Calculated properties

amorphous InGaZnO4 (cooled at 270 K/ps), O atom (bonded to 3 In and 1 Ga; to 2 In and 1 Ga without the defect; 3.55 Å from the defect) at an O vacancy holding one H (charge -1; as H on metal; the missing O was bonded to 2 In and 2 Zn; nearest metals Zn at 1.9 Å, In at 2.0 Å, In at 2.5 Å, Zn at 2.8 Å and In at 3.5 Å) / HSE06 on r2SCAN geometries (remark: such values missed their lab check; a learned potential made the glass; metals trap two of the electrons, and in HSE06 such forms are almost never as stable as charge +1; includes a lasting rearrangement of the glass; the sign means little, as η is near 1) / quadrupole coupling C_Q of ¹⁷O -3.58 MHz